DFT results

* MoCo2B4 (Immm): DFT (r2SCAN) net spin moment 0.00 μ_B/atom